With HSE06, we obtain for CaCd2Zn2Te5 in R3m (+1.5% uniaxial strain along [0001], other dimensions held) a calculated lowest direct bandgap of 1.518 eV, an E_strained − E_unstrained of 1.736 meV atom⁻¹ and a longitudinal stress in uniaxial tension (+) or compression (−) of 1.072 GPa.

Calculations on Sr₅MgO₆ in C2/m, monoclinic with HSE06 yield a calculated lowest direct bandgap of 5.021 eV.